C₃H₁₀Mn₂N₂Se₂ in Cmc2₁, #36 was studied in r2SCAN+rVV10 shifted to the HSE06 gap, where its a-axis refractive index at 589 nm equals 1.92, its refractive index along the b axis at 589 nm equals 1.98 and its refractive index at 589 nm for light polarized along c equals 2.00.

Hf₂TiC₂ in C2/m, #12 was studied in DFT (r2SCAN), where its plasma energy equals 3.22 eV, its √⟨v_F²⟩ equals 4.14 ×10⁵ m/s, its figure of merit ρ0λ equals 20.7 ×10⁻¹⁶ Ω m², its minimum plasma energy ħω_p equals 2.35 eV, its maximum plasma frequency equals 4.07 eV and its best-axis ρλ equals 14.3 ×10⁻¹⁶ Ω m².

La₂Mg in I4/mmm, #139 was studied in DFT (r2SCAN), where its average Bader charge of La equals 0.35 e and its average Bader charge of Mg equals -0.69 e.

Within DFT (r2SCAN), zirconium thallium carbide MAX phase is found to have a reflectance at 450 nm of 47 %, a reflectance at 550 nm of 52 %, a reflectance at 633 nm of 52 % and a reflectance at 650 nm of 52 %.

Within DFT (r2SCAN), WCrMnGa in F-43m is found to have a bare intraband plasma frequency ħω_p of 2.74 eV, a lowest-energy plasmon of 21.69 eV, a solar absorptance of an opaque sample of 46 %, a daylight transmittance of a 10 nm film of 12 % and an average interband dielectric loss factor ε″ over the 800–2500 nm band of 15.

Within DFT (r2SCAN), LaNi₂Zn₁₀ in Fmmm, #69 is found to have an absorptive part of the interband relative permittivity at 0.5 eV of 138, an absorptive part of the interband relative permittivity at 0.75 eV of 64, an absorptive part of the interband relative permittivity at 1 eV of 40, an absorptive part of the interband relative permittivity at 1.25 eV of 28, an absorptive part of the interband relative permittivity at 1.5 eV of 25 and an absorptive part of the interband relative permittivity at 2 eV of 24.

vacancy-ordered double perovskite cesium hexaiodoplatinate(IV) was studied in r2SCAN+rVV10, where its nearest-neighbour Pt–I distance equals 2.69 angstrom and its nearest-neighbour Cs–I distance equals 4.01 angstrom.

Within r2SCAN+rVV10, C2H5ClCuO4 in P21/c is found to have an oxygen 2p occupation number per atom of 4.8, an O 2p-band center vs. VBM (occupied states) of -4.41 eV, a chlorine 3p occupation number per atom of 5.6 and a Cl 3p-band center vs. VBM (occupied states) of -2.09 eV.